Calculated properties

We ran r²SCAN+rVV10 on the band of the N-H stretch of weakly hydrogen-bonded NH bonded to two Si (3 modes per cell) at the reacting site before the step N-H* + HfCl4 → N-HfCl3* + HCl on β-Si3N4(0001) with 6.0 NH2 and 6.0 NH per nm² (1.5 nm² cell) (remark: not checked against measurements) and found that its surface-normal component of the infrared intensity per cell is 34 km/mol.

When a ruthenium interstitial (Ru_i) in α-GaN (charge +1, spin 1/2, about Cs symmetry, nucleus: Ga with 4 N at 1.90 to 1.94 Å, 4.2 Å from the atom with the most spin) is calculated with DD-PBE0 on HSE06 geometries (remark: this charge is never the stable one), the nuclear quadrupole coupling constant (NQCC) of gallium-69 is 1.67 MHz and the net spin within the atom's Voronoi cell is 0.025 electrons.

When one Sr atom on free-standing monolayer 1H-MoS2 with three empty S columns about one ring is calculated with r²SCAN+rVV10 (remark: this method missed its lab check), the penetration transition-state energy vs. free atom is -0.31 eV, the transition-state energy for passing through the sheet, relative to bulk Sr is 1.67 eV and the ETS for penetration vs. adatom on the pristine sheet is 1.45 eV.

We ran rev-vdW-DF2 on the band of the C-C stretch of CH2 bonded to C and Ru (mixed with the C-C stretch of CH3 bonded to C; one mode per cell) at the reacting site after the step Ru(dmbd)(CO)3 → Ru(dmbd)(CO)2* + CO* (dmbd = 2,3-dimethylbutadiene) on bare Mo(110) surface (A_cell = 1.1 nm²) (remark: not checked against measurements; the product may have lower forms) and found that its surface-normal component of the infrared intensity per cell is 0.0 km/mol.

We ran r2SCAN meta-GGA on the nitrogen-zinc pair (NO–ZnIn) in bixbyite In2O3 (most stable geometry for each charge state) (remark: the supercell may bias an open shell's anisotropy; not checked against measurements) and found that its biaxial strain coefficient of the defect formation energy ((001) plane, tensile positive), lowest value over all orientations, charge state +3, Fermi energy at the valence-band edge is -158 meV/%, its biaxial strain coefficient of the defect formation energy ((001) plane, tensile positive), highest value over all orientations, charge state +3, Fermi energy at the valence-band edge is -37 meV/%, its strain derivative of the defect formation energy for uniaxial stress along [110] (tensile strain positive), charge state +3, EF at the VBM, minimum over defect orientations is -72 meV/% and its maximum strain derivative of the defect formation energy over orientations, uniaxial tension along [110], charge state +3, Fermi level at the VBM is 12 meV/%.

When the nearest metal to an H on metal at an O vacancy holding two H (charge 0) in amorphous mixed oxide of indium, gallium and zinc in the atomic proportions 4:1:1 is calculated with HSE06 on r²SCAN geometries (remark: such values missed their lab check, which had only other elements; a learned potential made the glass; some sites include a lasting rearrangement of the glass), the absolute value of C_Q(¹¹⁵In), averaged over 10 In-occupied sites is 235 MHz, the ¹¹⁵In nuclear quadrupole coupling constant C_Q (absolute value, minimum over 10 indium sites) is 78 MHz, the maximum magnitude of the ¹¹⁵In quadrupolar coupling constant C_Q over 10 In sites is 321 MHz, the standard deviation (1σ) of the magnitude of the ¹¹⁵In quadrupolar coupling constant C_Q over 10 In sites is 68 MHz, the ¹¹⁵In NQCC magnitude abs(C_Q), averaged over the 4 sites where it is bonded to 4 O and 1 H is 272 MHz and the ¹¹⁵In NQCC magnitude abs(C_Q), averaged over the 5 sites where it is bonded to 5 O and 1 H is 203 MHz.

We ran PBE0-D3(BJ) on r²SCAN+rVV10 geometries on one triplet O2 molecule in amorphous Ta2O5 network (most favorable site in one cell, center to nearest glass atom 2.51 Å before insertion, shortest contact after insertion 2.62 Å for O–O) (remark: not checked against measurements; a learned potential made the glass; the search can miss sites where the gas takes an electron or reacts) and found that its ΔE_sol (free gas → dissolved state, negative if exothermic) is 0.20 eV.

We ran r2SCAN meta-GGA on the vacancy-hydrogen pair (Va_Ge–H_i) in zinc-blende Si0.5Ge0.5 (ordered compound, not a random alloy, M_tot(q = -1) = 0 μB, M_tot(q = -2) = 1 μB) (remark: the same atoms are lower as another defect; the spin is unsure; such values missed their lab check) and found that its relaxation energy in charge state -1, from the equilibrium geometry of charge state -2 is 0.15 eV, its electron–phonon coupling strength (Huang–Rhys factor) in charge state -1, from the geometry of charge state -2 is 11, its effective phonon energy at charge -1, -1/-2 configuration coordinate is 13 meV, its relaxation energy in charge state -2, from the equilibrium geometry of charge state -1 is 0.12 eV, its electron–phonon coupling strength (Huang–Rhys factor) in charge state -2, from the geometry of charge state -1 is 11 and its effective phonon energy at charge -2, -1/-2 configuration coordinate is 11 meV.

When an ordered monolayer of the thiol C18H38S (R-SH → RS* + ½ H2, R = octadecyl) on bare tetragonal W2N(001), of the β-Mo2N type (2-molecule cell, 3.64 molecules/nm²) is calculated with BEEF-vdW on rev-vdW-DF2 geometries (remark: not checked against measurements), the bare-substrate work function is 4.18 eV.

When palladium on the rhodium site (PdRh) in Al1 Rh1 (Pm-3m) is calculated with PBEsol on r²SCAN geometries (remark: not checked against measurements), the heat of solution of palladium (references: bulk Pd and bulk Rh) is 0.69 eV.

We ran HSE06 hybrid DFT on interstitial Pt in 1T-HfS2 (P-3m1) (remark: a lower state may be missing; a further charge may be stable; this method missed its lab check) and found that its lowest stable charge state is 0.00 e.

When a freestanding 0.41 nm (10-11) film of Si2 V1 (P6222) (atomic layers: 9, termination: Si on both faces, as-cut spacing to next Si layer: 0.60 Å) is calculated with r2SCAN meta-GGA (remark: not checked against measurements; magnetic here, unlike the bulk, perhaps spuriously), the excess energy with respect to bulk at 0 K with diamond-cubic silicon as the reference for surplus atoms is 0.804 eV per atom and the surface energy per nominal area at 0 K (excess atoms referenced to diamond-cubic Si) is 2.10 J/m^2.

We ran PBE0-D3(BJ)//ωB97X-D3(BJ) on the gas-phase protolysis Pt(MeCp)(CH3)3 + PH3 → Pt(MeCp)(CH3)2(PH2) + CH4 (remark: the same calculation in ωB97M-V missed its lab check on activation energies) and found that its singlet TS enthalpy relative to isolated reactants (T = 298 K) is 137.7 kJ mol⁻¹.

We ran r²SCAN molecular dynamics on the recoil ejection of HfCl from the surface of aminated monoclinic HfO2(001), with 3.8 bridging NH2 and 3.8 bridging OH per nm², then modified (NH2 replaced by Cl: 3.8 per nm²) (outward normal recoil on the HfCl moiety as a whole, bridging ligands shared with neighbours included, surface coordination 5 Hf-O/1 Cl-Hf, Hf 2.26 Å down from the highest atom, 1.06 nm² surface cell, 0 K) (remark: not checked against measurements; may be off, as the trajectory didn't conserve energy well; may be lower, as a weaker kick's trajectory was cut short; it passes close to another atom; the threshold for a recoil of one of its atoms alone could be quite different) and found that its recoil energy threshold for removal of Hf as HfClO(OH) is 14.1 eV.

We ran r²SCAN+rVV10//rev-vdW-DF2 on the decomposition of AlH(CH3)2* to Al(CH3)2* + H* over aluminum-terminated Al3Ti(110) with preadsorbed chlorine (10.0 atoms/nm²) (lateral cell area: 1.4 nm²) (remark: this method puts whole depositions too far uphill; the surface itself rearranges; an adsorbed state may be short-lived; the layer rearranges into a lower form than its reference; the layer has a lower arrangement that the search missed; may include a further rebuilding of the surface) and found that its surface reaction energy ΔE, each adsorbate in its own cell is -0.60 eV.

We ran rev-vdW-DF2 on Co(NO)* on Al/Co-terminated CoAl(110) precovered with 11.0 O*/nm² (lateral cell area: 0.91 nm²) and found that its total net Bader charge summed over the adsorbate atoms is 1.00 e, its adsorption-induced work function change is -0.99 eV and its highest-frequency harmonic mode of the adsorbate is 1874 cm-1.

When silicon on the aluminum site (SiAl) in luzonite-type Ga0.75Al0.25As (ordered alloy, chemical potentials referenced to the elemental phases) is calculated with r²SCAN with HSE06 band edges (remark: not checked against measurements), the formation energy (EF = Eg/2) is 1.33 eV and the most stable charge state with the Fermi level at midgap is 1 e.

When the reaction Pb* + F* + Zn(C2H5)2(g) → Pb(C2H5)* + ZnF(C2H5)(g) at a top Pb atom (originally bonded to 7 F) on β-PbF2(111) surface (A = 1.35 nm² per surface cell) is calculated with ωB97M-V//r²SCAN+rVV10 (remark: not checked against measurements; may include a rearrangement of the surface), the reaction energy for uptake of the ligand is 0.99 eV.

We ran PBEsol ΔSCF on r²SCAN+rVV10 geometries on a Zr atom (in C2H6NZr; bonded to N, and to 4 O of the surface) of the adsorbed product of the step O-H* + (O)2Zr(NMe2)2* → (O)3Zr(NMe2)* + HNMe2 (earlier: Zr(NMe2)4 binds at O-H and loses NMe2 as HNMe2, then the grafted group loses NMe2 as HNMe2 to another O-H) on amorphous SiO2 surface with OH at an areal density of 4.1 nm⁻² (adsorbate coverage of 0.69 per nm²) (remark: its lab check passed, but had no case like this; one small patch, and a learned potential made the glass; the surface is metastable, as it has a lower form; its calibration, in a metal, may not carry over; the product may have lower forms; less sure for a transition metal in a compound) and found that its BE(Zr 3d5/2) relative to E_vac of the surface prior to adsorption (single-line experimental calibration) is 187.39 eV.

When gaseous MoClBr (name: bromochloromolybdenum) is calculated with G0W0@ωB97X-D3(BJ)//ωB97X-D3(BJ) (remark: not checked against measurements), the IE of occupied level 7, numbered from the top with degenerate levels merged is 11.7 eV, the IE of occupied level 8, numbered from the top with degenerate levels merged is 11.9 eV, the IE of occupied level 9, numbered from the top with degenerate levels merged is 12.1 eV, the IE of occupied level 10, numbered from the top with degenerate levels merged is 12.5 eV, the IE of occupied level 11, numbered from the top with degenerate levels merged is 13.0 eV and the IE of occupied level 12, numbered from the top with degenerate levels merged is 13.4 eV.

We ran r²SCAN ΔSCF on r²SCAN+rVV10 geometries on an O atom (bonded to C, and to Zn of the surface; accepting an H bond from O) of intact adsorbed hexafluoroacetylacetone (enol) on fluorinated wurtzite-phase ZnO(10-10) carrying 11.9 F/nm² (adsorbate coverage of 0.75 per nm²) (remark: not checked against measurements; the surface is metastable, as it has a lower form; at best metastable, as a reacted form is lower; a bond of the surface opens) and found that its initial-state part of the O 1s shift (relative to O bonded to C in gaseous Hhfac) is 1.58 eV.

When single-layer NbOF2 with the NbOI2-type structure (relaxed from a polar initial structure) is calculated with DFT-LDA (remark: not checked against measurements; rough, as the gap is nearly or fully closed; it has no polar well; another form is lower than the polar one), the distance between the top and bottom atomic planes is 3.11 angstrom and the dimerization of the metal atoms, long minus short metal–metal separation across the halogen bridges is 0.521 angstrom.

We ran HSE06 hybrid DFT on Hf on Al's site next to Hf on Al's site in wurtzite AlN (P63mc) (charge -1, spin 1/2, about Cs symmetry, nucleus: N with 2 Al at 1.77 to 1.83 Å and 2 Hf at 2.09 Å, 2.09 Å from the atom with the most spin) and found that its isotropic part of the nitrogen-14 hyperfine tensor is 1.26 MHz, its nitrogen-14 anisotropic hyperfine parameter (A∥ − a)/2 is 1.96 MHz, its net spin within the atom's Voronoi cell is 0.055 electrons, its s-projected spin magnetization within the atom's PAW sphere is 0.001 electrons and its spin-up minus spin-down p occupation in the atom's PAW sphere is 0.018 electrons.

We ran rev-vdW-DF2 on S diffusion in bulk Ir (remark: the same calculation in r2SCAN missed its lab check) and found that its energy penalty for substitutional occupancy by S relative to its most stable state there is 0.00 eV and its relative energy of the substitutional S–vacancy pair on Ir sites, referenced to the most stable S state there is 0.95 eV.